First-principles data

| Formula | Case | Method | Remark | Stable charge with the Fermi level at the VBM of Si [e] | Stable charge with the Fermi level at the CBM of Si [e] |
|---|---|---|---|---|---|
| N on Si's site near the interface of SiO2 on Si(001) (model 2) | 0.8 Å into the amorphous SiO2 from interface 1 | DFT-HSE06 | one site in one model; shallow levels aren't counted; includes a wider rearrangement of the stack; its rebonding leaves an atom further out short of a bond; its depth differs with its charge | 1 | -1 |
| Hf replacing Si near the interface of HfO$_2$ on Si(001) | 1.3 Å into the Si from interface 2, the lower (001) face of Si against HfO2, at a site bonded to 4 Si | TASK | one site in one model; shallow levels aren't counted; includes a wider rearrangement of the stack; its depth differs with its charge | 2 | 0.00 |